Computed values

Compound & Symmetry & System & Method & Remark & Surface energy γ [J m-2] \\
\hline
Rh$_2$ZnSn$_4$ & R$\bar{3}$m & (10$\bar{1}$1) slab, film thickness 3.7 Å & GGA-PBEsol & - & 0.9 \\
Ca$_2$Zn$_3$In & Cm & (010) slab, film thickness 6.8 Å & r²SCAN+D3(BJ)-ATM & - & 1.1 \\
ZrTi4Fe5 & P4/mmm & (110) surface, 8.4 Å film & r²SCAN & doubtful: the cells may be in different spin or electronic states, so their differences needn't come from the stated change & 2.7 \\
KRh$_2$P$_2$ & I4/mmm & (100) slab, film thickness 7.8 Å & WC & - & 1.2 \\